DFT results

| Formula | Space group | Functional | net spin moment [μB per atom] |
|---|---|---|---|
| Na5P3O10·6H2O | #2 | r2SCAN+rVV10 | 0.00 |
| Zr5Pb3Sn | #193 | r2SCAN | 0.00 |
| ZnSb2F8 | #14 | optB86b-vdW | 0.00 |
| o-CsCu5S3 | - | r2SCAN | 0.00 |